1. La,Si-codoped m-HfO2 (P21/c), 12.5% La and 6.25% Si per cation site, compensating V_O on 3.12% of O sites, no applied stress, one SQS realization with cell contents Hf26La4Si2O62: r2SCAN+rVV10 (remark: a more distorted form of the stress-free monoclinic phase is lower) monoclinic angle 98.3 degrees, volume per cation site 35.50 Å³
2. monoclinic (P21/c) ZrO2 with Ca on 3.12% of the cation sites and W on 3.12% of the cation sites, stress-free, one quasi-random Zr30CaWO64 cell: r2SCAN+rVV10 monoclinic angle 99.1 degrees, volume per cation site 35.00 Å³
3. (Si, Ti) co-doped monoclinic HfO2 (P21/c) with 6.25% Si and 6.25% Ti on the cation sites, no applied stress, one SQS realization with cell contents Hf28Si2Ti2O64: r2SCAN+rVV10 (remark: a more distorted form of the stress-free monoclinic phase is lower) monoclinic angle 98.8 degrees, volume per cation site 33.69 Å³
4. Na-doped monoclinic HfO2 (P21/c) with Na on 6.25% of cation sites and charge-compensating vacancies on 4.69% of O sites, no applied stress, one SQS realization with cell contents Hf30Na2O61: r2SCAN+rVV10 monoclinic angle 99.2 degrees, volume per cation site 34.47 Å³